- LiMgGa2AlTe4 in #14: r²SCAN+rVV10 G 14 GPa, E 38 GPa
- AlSbO4 in Cmm2, gap: G0W0, wavelength: 589, thickness: 500: an independent-particle absorption spectrum (r²SCAN, shifted to G0W0's gap) calculated energy of the absorption threshold above the fundamental gap 2.29 eV, 589 nm refractive index 1.84, 589 nm birefringence 0.079